Crystal, Symmetry, Case, Functional, Average nearest-neighbour interatomic distance [angstrom], Slab thickness between the outermost nuclei [angstrom], Shortest interatomic distance [angstrom]
Ba2RuO2Se2, C2/m, "(010) surface, 4.0 Å film", r2SCAN, 2.208, 2.245, 1.895